{"formula": "wurtzite AlN", "sg": "P63mc, no. 186", "case": "arsenic-on-aluminum substitution, charge state -2, As relaxed off-center", "xc": "DFT-PBEsol", "remark": "from a small supercell, whose images affect the defect strongly", "distance from As to N (the 2 nearest N among the neighbors of As and of its starting site) [Å]": 2.01, "stretching force constant between As and N (the 2 nearest N among the neighbors of As and of its starting site) [eV/Å²]": 7.6, "distance from As to N (the 3rd nearest N among the neighbors of As and of its starting site) [Å]": 2.48, "stretching force constant between As and N (the 3rd nearest N among the neighbors of As and of its starting site) [eV/Å²]": 1.2, "distance from As to N (the 4th nearest N among the neighbors of As and of its starting site) [Å]": 2.82, "stretching force constant between As and N (the 4th nearest N among the neighbors of As and of its starting site) [eV/Å²]": 2.1}